How well do first-principles methods describe CO2 (I-42d)?

Bulk modulus
- calculated, PBEsol: 147.6 GPa
- calculated, PET-OMAD-S (machine-learned potential): 145.8 GPa
- calculated, HSE06: 161.2 GPa
- calculated, LDA: 161.1 GPa
- calculated, Hartree-Fock: 189 GPa
- calculated, GAM: 154.4 GPa
- calculated, MACE-MPA-0 (machine-learned potential): 131.2 GPa
- calculated, r²SCAN: 160 GPa
- calculated, r²SCAN+rVV10: 164 GPa
- measured: 136 GPa (V (partially collapsed β-cristobalite), EOS fit to 8-65 GPa data, XRD equation of state)